Computed values

Os<sub>2</sub>Al<sub>3</sub>-type Ru<sub>2</sub>Al<sub>3</sub>(110)–hcp Ru(0001)–Os<sub>2</sub>Al<sub>3</sub>-type Ru<sub>2</sub>Al<sub>3</sub>(110) trilayer with 4 atomic planes of Ru, layers named in order from the bottom, domain matching 3:15:3 in surface cells, strain within 2.3%, close-packed rows offset in azimuth by 25° then 25° relative to the preceding layer by PBEsol (remark: the same calculation in r2SCAN missed its lab check; an idealized interface) => work of adhesion (between the lower Ru2Al3 and the Ru) 4.27 J/m²
B20 CoSi(001) / 7 atomic planes of Ta-terminated rock-salt TaN(111) / B20 CoSi(001) junction, layers named in order from the bottom, domain matching 5:12:5 in surface cells, strain within 2.7%, close-packed rows offset in azimuth by 7° then 7° relative to the preceding layer by r²SCAN (remark: this method missed its lab check; an idealized interface) => work of adhesion at the bottom CoSi/TaN interface 4.28 J/m2